Computed values

compound, space group, measured, functional, shear modulus G [GPa], Young's modulus [GPa], ν, ρ [g/cm³], bulk modulus of elasticity [GPa], universal anisotropy factor A_U
orthorhombic CrBAsO, "Pmc21, No. 26", -, DFT (r2SCAN), 74.6, 186, 0.25, 5.29, 119, 0.73
tetragonal Sr4Fe3IrO12, "P4/m, No. 83", -, r2SCAN+U, 83.0, 212, 0.28, 6.26, 161, 0.04
orthorhombic KNaNbOF5, "Pna21, No. 33", -, DFT (r2SCAN), 15.5, 39.7, 0.28, 3.11, 29.7, 0.81
hexagonal Sc2AsP, "P63/mmc, No. 194", -, DFT (r2SCAN), 65.5, 160, 0.22, 4.08, 96.7, 0.11
hexagonal SrIrGa2, "P63/mmc, No. 194", -, DFT (r2SCAN), 35.0, 91.4, 0.30, 8.01, 72.8, 0.59
tetragonal Mn11Pd21, "P4/mmm, No. 123", -, DFT (r2SCAN), 59.7, 158, 0.33, 9.92, 152, 1.3
hetaerolite (zinc manganese oxide), -, "density = 5.18 g/cm³ (hetaerolite, tetragonal, specific gravity of mineral), bulk modulus = 197 GPa", r2SCAN+U, 63.8, 169, 0.32, 5.24, 154, 0.64
orthorhombic BaCu3, "Pmmn, No. 59", -, DFT (r2SCAN), 15.4, 42.0, 0.36, 6.40, 50.0, 6.9